Task: estimate the r²SCAN result for nitrogen at an interstitial site in alpha-quartz SiO₂ in P3₂21 (total magnetic moment 0 μB for q = +1 and 1 μB for q = 0).
Answer: mass-weighted displacement ΔQ between the charge states (+1/0) 1.84 amu^½ Å and largest displacement of an atom between the charge states (+1/0) 0.16 Å

Task: estimate the ωB97M-V//ωB97X-D3(BJ) result for the breakup of the free diatomic anion CuCl⁻ into Cu⁻ and a neutral chlorine atom (remark: not checked against measurements).
Answer: dissociation energy at 0 K 3.98 eV

Task: estimate the r²SCAN result for an ordered alloy formed by replacing 1 out of every 32 Si atoms with As in Si in Fd3̄m (neutral Si₃₁As supercell, space group I4̄3m, (111)[112̄] shear, all other stress components relaxed).
Answer: distance between the Si-As neighbours that the load stretches most (at 0% shear strain) 2.426 Å, distance between the Si-As neighbours that the load stretches most (at 1.4% shear strain) 2.426 Å, distance between the Si-As neighbours that the load stretches most (at 3.5% shear strain) 2.427 Å, distance between the Si-As neighbours that the load stretches most (at 7% shear strain) 2.431 Å, distance between the Si-As neighbours that the load stretches most (at 10.5% shear strain) 2.435 Å and distance between the Si-As neighbours that the load stretches most (at 14% shear strain) 2.442 Å

Q: What does r2SCAN+rVV10 with HSE06 band edges give for chlorine at the antimony position in AlSb?
A: The highest stable charge is 2 e.

Q: What does RPBE//rev-vdW-DF2 give for the surface step CH₃OH* + Br* → CH₃O* + HBr* on an Mo(110) slab carrying 5.3 preadsorbed Br atoms per nm² (A = 1.12 nm²) (remark: the layer rearranges into a higher form than its reference, and a lower one may exist)?
A: The activation barrier from the separately adsorbed reactants is 1.55 eV and the reverse activation barrier from the separately adsorbed products is 0.60 eV.

Task: estimate the r2SCAN ΔSCF on HSE06 geometries result for an O atom (bonded to 3 Al at 1.76 to 1.86 Å; 3.2 Å from the defect's centre; 5.2 Å into the amorphous Al2O3 from the interface at the Ga face (0001) of Al0.25Ga0.75N) at an O vacancy (charge +2; 3.9 Å into the amorphous Al2O3 from the interface at the N face (000-1) of Al0.25Ga0.75N) in a stack of Al2O3 on Al0.25Ga0.75N(0001) (remark: atoms' shifts narrowly missed their lab check; one small model of the interface; the glass has partly ordered; includes a wider rearrangement of the stack; atoms move off their sites).
Answer: core-level O 1s binding-energy shift (relative to the same atom without the defect) 2.49 eV

Task: estimate the RPBE at r2SCAN's lattice result for a silicon-on-carbon antisite defect in 4H-SiC (4H polytype, charge 0, C3v symmetry, local vibrational mode: the 2nd highest of 2, 2-fold degenerate, in a phonon gap) (remark: its lab check passed, but had no case like this).
Answer: harmonic wavenumber 662 cm-1

Q: What does transition-state theory on rev-vdW-DF2//r2SCAN+rVV10 give for the reaction O-H* + Hf(MeCp)2Me(OMe) → O-Hf(MeCp)2(OMe)* + CH4 (Hf(MeCp)2Me(OMe) = methoxo(methyl)bis(methylcyclopentadienyl)hafnium) at a full inhibitor layer of aniline (bound by aniline + OH* → C6H6N* + H2O; 4.2 per nm²), less one molecule per cell, on amorphous HfO2 with 6.7 OH per nm² (1.19 nm² cell, gas at 10 Pa) (remark: not checked against measurements; a surface atom is drawn up, over an unknown barrier; an unconfirmed saddle; one patch of a glass that a learned potential made; with estimated vibrations)?
A: The log10 of the rate constant of the reaction from the adsorbed state in s⁻¹ (250 °C) is -11.7.

Q: What does LAK on r2SCAN geometries give for GaAs (space group F-43m) doped with Te to 1.4×10²¹ cm⁻³ (6.25% substitution of As) (neutral dopants arranged periodically, fixed undoped r2SCAN cell, without spin-orbit interaction) (remark: not checked against measurements)?
A: The dopant scattering potential for electrons (rms matrix element times cell volume, between states 1.11 Å⁻¹ apart and 0.41 eV from the band edge) is 11 eV Å³.

Q: What does optB88-vdW//r2SCAN+rVV10 give for the reaction Ta(NtBu)(NMe2)3 → C10H26N4Ta* + H* (by C-H scission; Ta(NtBu)(NMe2)3 = (tert-butylimido)tris(dimethylamido)tantalum) on clean W(110) surface (supercell area of 1.13 nm²) (remark: not checked against measurements)?
A: The reaction energy (from the separated reactants to the adsorbed products, with the surface annealed) is -4.92 eV.

Task: estimate the PBE0-D3(BJ)//ωB97X-D3(BJ) result for the gas-phase abstraction WOCl4 + CH3 → WOCl3 + CH3Cl (remark: the same calculation in ωB97M-V missed its lab check on transition metals' reaction enthalpies; strong spin-orbit coupling is left out).
Answer: reaction enthalpy at 298 K -64.6 kJ/mol

Q: What does r²SCAN give for Cu (r²SCAN geometry)?
A: The mean Fermi velocity is 11.5 ×10⁵ m/s.

Q: What does HSE06 on r2SCAN geometries give for a Zn atom (bonded to 4 O at 1.93 to 2.11 Å) (the lower in coupling of 2 such) in amorphous phase of In-Ga-Zn-O with 1:1:2 cation stoichiometry (defect-free, melt-quenched sample 2) (remark: such values missed their lab check; a learned potential made the glass)?
A: The quadrupole coupling C_Q of ⁶⁷Zn is -25.7 MHz.

Q: What does LAK on r2SCAN geometries give for a Zn atom (bonded to 4 O at 1.88 to 2.07 Å) in amorphous In-Zn oxide (In:Zn = 1:2) (defect-free, quenched sample 2) (remark: such values missed their lab check; a learned potential made the glass)?
A: The quadrupole coupling C_Q of ⁶⁷Zn is -32.1 MHz.

Q: What does HSE06-D3(BJ)//r2SCAN+rVV10 give for the reaction N-H* + MoOF4 → N-MoOF3* + HF on a-Si₃N₄ slab terminated by NH₂ (4.3 nm⁻²) and NH (4.3 nm⁻²) (supercell area of 1.16 nm²) (remark: r2SCAN+rVV10 missed its lab check on barriers; an electron probably moves on adsorption; its edge-sharing tetrahedra may be unusually reactive; one patch of a glass that a learned potential made; the slab has a lower form)?
A: The activation barrier (from the adsorbed state) is 0.76 eV.

Q: What does transition-state theory on rev-vdW-DF2//r2SCAN+rVV10 give for the reaction OH* + aniline → NHPh* + H2O on a-Ta₂O₅ with a surface OH coverage of 4.7 per nm² (A = 1.27 nm², P = 10 Pa) (remark: not checked against measurements; one patch of a glass that a learned potential made; the slab has a lower form)?
A: The Arrhenius activation energy of desorption of the gaseous product (250 °C) is 0.41 eV and the log10 of the rate constant of desorption of the gaseous product in s⁻¹ (250 °C) is 12.2.